Simulation summary

Compound, Space group, Case, Method, Result
GaBr₂I, No. 12, P = 4 GPa, r²SCAN+D3(BJ), maximum first-shell Ga–neighbour separation r_max 2.452 Å; volumetric strain -19.89 %
YGaI₂Cl₂, No. 2, "(001) biaxial strain, ε = -2%", r²SCAN+rVV10, maximum first-shell Ga–neighbour separation r_max 3.242 Å; out-of-plane strain normal to (001) 1.756 %